DFT results

r2SCAN meta-GGA gives Ga4Si in Pmma a ρ of 5.53 g/cc, an E<sub>compound</sub> − E<sub>competing</sub> phases of 125 meV/atom, an E<sub>coh</sub> of 3.08 eV/atom and a N(E<sub>F</sub>) of 0.31 per eV per atom.
r²SCAN+U gives tetragonal RbFeSiO<sub>4</sub> in I-4, no. 82 a ρ of 3.24 g/cc and an E<sub>compound</sub> − E<sub>competing</sub> phases of 34 meV/atom.
r2SCAN meta-GGA predicts that monoclinic Ag<sub>2</sub>Mg<sub>2</sub>SiO<sub>5</sub> in P2<sub>1</sub>/m, no. 11 has a ρ of 4.44 g/cc, an E<sub>compound</sub> − E<sub>competing</sub> phases of 81 meV/atom and an E<sub>coh</sub> of 4.92 eV/atom.
r2SCAN meta-GGA predicts that monoclinic Sc<sub>3</sub>O<sub>5</sub> in C2/c, no. 15 has a ρ of 3.76 g/cc, an E<sub>compound</sub> − E<sub>competing</sub> phases of 129 meV/atom and an E<sub>coh</sub> of 6.78 eV/atom.
r2SCAN meta-GGA predicts that orthorhombic TaZn in Pnma, no. 62 has a ρ of 13.03 g/cc, an E<sub>compound</sub> − E<sub>competing</sub> phases of 124 meV/atom, an E<sub>coh</sub> of 4.73 eV/atom and a N(E<sub>F</sub>) of 0.61 per eV per atom.
r²SCAN+U gives monoclinic Li<sub>3</sub>Ni<sub>2</sub>RuO<sub>6</sub> in C2, no. 5 a ρ of 5.22 g/cc and an E<sub>compound</sub> − E<sub>competing</sub> phases of 6 meV/atom.
r²SCAN+rVV10 gives trigonal MnScAlSe<sub>4</sub> in P3m1, no. 156 a ρ of 4.34 g/cc and an E<sub>coh</sub> of 4.43 eV/atom.
r²SCAN+D4 gives cubic arsenic tritelluride (As<sub>2</sub>Te<sub>3</sub>) in Ia-3, no. 206 a ρ of 5.68 g/cc and an E<sub>compound</sub> − E<sub>competing</sub> phases of 94 meV/atom. In the lab, As2Te3 (C2/m) shows a density of 6 g/cm³ (300 K).